DFT results

Within rev-vdW-DF2, HCl(ads) → Cl(ads) + H(ads) on Ru(0001) with 6.9 Cl atoms per nm² preadsorbed (A = 1.02 nm²) (remark: this method missed its lab check on clean surfaces' barriers; the saddle is mainly another motion than the bond's breaking) is found to have a transition-state energy relative to the separately adsorbed products of 0.99 eV.
Within RPBE//rev-vdW-DF2, the reaction SiH3CH3* → SiH2CH3* + H* on Si-terminated PtSi(011) (axes b < a < c) precovered with 3.8 CH3 per nm² (1.58 nm² cell) is found to have a transition-state energy relative to the separately adsorbed products of 1.89 eV and an E_TS − E(gas-phase reactant) of 0.99 eV.
Within rev-vdW-DF2, the reaction Si3H8* → SiH3SiH2* + SiH3* on Si-terminated CoSi2(111) precovered with 2.7 Me-amd per nm² (1.49 nm² cell, Me-amd: N,N'-dimethylacetamidinate) (remark: this method missed its lab check on clean surfaces' barriers; the layer rearranges into a higher form than its reference, and a lower one may exist; the layer has a lower arrangement that the search missed; the barrier may be too high, as the path starts above the reactants' lowest state) is found to have a transition-state energy relative to the separately adsorbed products of 2.59 eV.
the SiH₃Cl* → SiH₃* + Cl* step on Si-terminated Mo₃Si(110) at a N(CH₃)₂ precoverage of 3.7 nm⁻² (A = 1.35 nm²) was studied in RPBE//rev-vdW-DF2 (remark: the layer rearranges into a higher form than its reference, and a lower one may exist; the search may have missed a lower arrangement of the layer; the top lies below the separated reactants or products), where its transition-state energy relative to the separately adsorbed products equals -0.29 eV, its E_TS − E(gas-phase reactant) equals 0.36 eV and its difference in gas-referenced transition-state energy between the covered and clean surfaces (covered − clean) equals 0.97 eV.
Within RPBE//rev-vdW-DF2, the reaction Si3H8* → SiH3SiH2* + SiH3* on Si-terminated tetragonal WSi2(112) precovered with 4.0 N(CH3)2 per nm² (1.24 nm² cell) is found to have a transition-state energy relative to the separately adsorbed products of 2.60 eV, an E_TS − E(gas-phase reactant) of 3.45 eV and a difference in gas-referenced transition-state energy between the covered and clean surfaces (covered − clean) of 2.44 eV.
the reaction Si2H6* → SiH3SiH2* + H* on Si-terminated NbSi2(10-12) precovered with 7.8 CH3 per nm² (1.53 nm² cell) was studied in rev-vdW-DF2 (remark: this method missed its lab check on clean surfaces' barriers; the surface itself rearranges; the layer rearranges into a higher form than its reference, and a lower one may exist; may include a further rebuilding of the surface; only an estimate, as no saddle converged), where its transition-state energy relative to the separately adsorbed products equals 0.95 eV.
decomposition of Al(CH₃)₃* to Al(CH₃)₂* + CH₃* on θ-phase CuAl₂(001) with Al termination and a dmap precoverage of 2.2/nm² (1.83 nm² cell, dmap: 1-dimethylamino-2-propoxide) was studied in r2SCAN+rVV10//rev-vdW-DF2 (remark: the same calculation in rev-vdW-DF2 missed its lab check on clean surfaces' barriers; the surface itself rearranges; the layer rearranges into a higher form than its reference, and a lower one may exist; getting through the layer probably has a higher barrier), where its transition-state energy relative to the separately adsorbed products equals 0.53 eV.
Within rev-vdW-DF2, the SiH₂I₂* → SiHI₂* + H* step on Si-terminated t-MoSi₂(112) at a N(CH₃)₂ precoverage of 4.0 nm⁻² (A = 1.24 nm²) (remark: this method missed its lab check on clean surfaces' barriers; the surface itself rearranges) is found to have a transition-state energy relative to the separately adsorbed products of 1.00 eV.
Within r2SCAN+rVV10//rev-vdW-DF2, the elementary step SiH₃CH₃* → SiH₂CH₃* + H* on RuSi(110) (CsCl structure, Ru/Si termination) precovered with 14.4 Si nm⁻² (A = 0.97 nm²) (remark: the same calculation in rev-vdW-DF2 missed its lab check on clean surfaces' barriers; the surface itself rearranges) is found to have a transition-state energy relative to the separately adsorbed products of 1.08 eV.
N₂H₄(ad) → 2 NH₂(ad) on Mo(321) (CH₂CHCH₂ precoverage: 2.7 nm⁻²) (A = 1.11 nm²) was studied in r2SCAN+rVV10//rev-vdW-DF2 (remark: the same calculation in rev-vdW-DF2 missed its lab check on clean surfaces' barriers), where its transition-state energy relative to the separately adsorbed products equals 3.67 eV and its difference in gas-referenced transition-state energy between the covered and clean surfaces (covered − clean) equals 0.55 eV.
the reaction CO* → C* + O* on Al-terminated RuAl(100) precovered with 11.2 CO per nm² (1.07 nm² cell) was studied in r2SCAN+rVV10//rev-vdW-DF2 (remark: the same calculation in rev-vdW-DF2 missed its lab check on clean surfaces' barriers; an adsorbed state may be short-lived; the layer rearranges into a higher form than its reference, and a lower one may exist; the surface itself rearranges), where its transition-state energy relative to the separately adsorbed products equals 1.61 eV.
Within r2SCAN+rVV10//rev-vdW-DF2, the reaction NH₃* + F* → NH₂* + HF* on Rh(111) precovered with 11.9 F per nm² (A = 1.01 nm²) (remark: the same calculation in rev-vdW-DF2 missed its lab check on clean surfaces' barriers; an adsorbed state may be short-lived; the layer rearranges into a higher form than its reference, and a lower one may exist; the barrier may be too high, as the path starts above the reactants' lowest state; the saddle has no imaginary mode on a rigid slab; the slab's lower magnetic state isn't used) is found to have a transition-state energy relative to the separately adsorbed products of 1.71 eV.
the reaction Si₃H₈* → SiH₃SiH₂* + SiH₃* on Co/Si-terminated CoSi(100) precovered with 2.6 acac per nm² (1.56 nm² cell, acac: acetylacetonate) was studied in RPBE//rev-vdW-DF2, where its transition-state energy relative to the separately adsorbed products equals 0.86 eV and its E_TS − E(gas-phase reactant) equals 0.81 eV.
dissociation of adsorbed NiCl₂ into NiCl* and Cl* on Ni-terminated δ-Ni₂Si(100) (lattice parameters b < a < c) bearing 13.4 Si atoms per nm² (A = 1.05 nm²) was studied in optB88-vdW//rev-vdW-DF2 (remark: the same calculation in rev-vdW-DF2 missed its lab check on clean surfaces' barriers; the surface itself rearranges; the saddle is mainly another motion than the bond's breaking), where its transition-state energy relative to the separately adsorbed products equals 0.74 eV.
Within optB88-vdW//rev-vdW-DF2, the reaction CH3* → CH2* + H* on Ni/Si-terminated NiSi(111) precovered with 5.2 CH3 per nm² (1.16 nm² cell) (remark: the same calculation in rev-vdW-DF2 missed its lab check on clean surfaces' barriers; the layer rearranges into a higher form than its reference, and a lower one may exist) is found to have a transition-state energy relative to the separately adsorbed products of 0.41 eV.
Within r2SCAN+rVV10//rev-vdW-DF2, the reaction SiH₄* + Cl* → SiH₃* + HCl* on Ir(111) precovered with 7.8 Cl per nm² (A = 1.03 nm²) (remark: the same calculation in rev-vdW-DF2 missed its lab check on clean surfaces' barriers; a bond is so stretched that an adsorbate may be little more than its pieces; the layer rearranges into a higher form than its reference, and a lower one may exist; an adsorbed state may be short-lived; the search may have missed a lower arrangement of the layer; only an estimate, as no saddle converged; the top lies below the separated reactants or products) is found to have a transition-state energy relative to the separately adsorbed products of 0.70 eV.